Formula & Symmetry & Functional & Result \\
\hline
Sc$_2$AlN & P6$_3$/mmc & r²SCAN & mean atomic volume 16.1 Å³ per atom \\
HfZr2Zn & P4/mmm & r²SCAN & bandwidth of hyperbolic dispersion 0.00 eV; absorptive part ε$_2$ of the interband dielectric function averaged from 800 to 2500 nm 33 \\
Ca$_2$Au$_2$Zn & Immm & r²SCAN & E$_f$ -0.69 eV per atom \\
Cm$_5$Ru$_2$O$_{12}$ & C2/m & r²SCAN & electron effective mass along [100] 2.5 m₀; electron effective mass along the b axis 4.4 m₀ \\
Mg$_3$AgAu$_5$ & P6$_3$/mcm & r²SCAN & σ$_{abs}$/V for a small spherical nanoparticle in water at λ = 400–700 nm 20 μm²/μm³; σ$_{abs}$/V for a small spherical nanoparticle in water at λ = 700–1350 nm 1.8 μm²/μm³ \\
Zr$_3$Rh$_4$Si$_4$ & Immm & r²SCAN & ρλ along the worst axis 27.7 ×10⁻¹⁶ Ω m² \\
Ra$_3$Y$_4$O$_9$ & R32 & r²SCAN & computed smallest valence-to-conduction band separation at the same k-point 3.58 eV; computed energy gap including spin-orbit interaction 3.58 eV \\
C10H11CoNO8 & No. 4 & r2SCAN+rVV10 & B$_0$ 30 GPa \\
Cd(BF$_4$)F & C2/c & r²SCAN & effective mass of electrons 0.68 m₀ \\
Cs2Mo2O7 & C2/m & r2SCAN+rVV10 & energy above hull (E$_{hull}$) 71 meV/atom; cohesion energy 5.26 eV per atom; ρ 3.91 g/cm^3 \\
SrAg2Zn2 & P4/nmm & r²SCAN & bandwidth of hyperbolic dispersion 0.00 eV; absorptive part ε$_2$ of the interband dielectric function averaged from 800 to 2500 nm 36 \\
Eu(SeO3)Br & Pnma & r²SCAN & E$_f$ -1.82 eV per atom \\
Cs$_2$TcH$_9$ & P$\bar{6}$2m & r²SCAN & average Bader volume per Cs atom 40.7 Å3; average Bader volume per Tc atom 12.8 Å3; average Bader volume per H atom 10.0 Å3 \\
SrCaMnTiO$_6$ & Pma2 & r2SCAN+U & 3d-projected electron count per Mn site in the occupied bands 4.8; centroid of the occupied Mn 3d PDOS (E$_{VBM}$ = 0) -4.16 eV; 3d-projected electron count per Ti site in the occupied bands 1.9; centroid of the occupied Ti 3d PDOS (E$_{VBM}$ = 0) -3.41 eV; 2p-projected electron count per O site in the occupied bands 5.1; centroid of the occupied O 2p PDOS (E$_{VBM}$ = 0) -2.33 eV \\
K$_2$PdTe$_2$ & Immm & r2SCAN+rVV10 & energy separation between the two highest valence bands 0.14 eV \\
Mg2Fe3O8 & C2/m & r2SCAN+U & plasma frequency ω$_p$ 1.60 eV; root-mean-square Fermi velocity 2.42 ×10⁵ m/s; ρ·λ 49.4 ×10⁻¹⁶ Ω m²; ω$_p$,min 0.52 eV; ω$_p$,max 2.16 eV; ρλ along the most favorable axis 29.7 ×10⁻¹⁶ Ω m² \\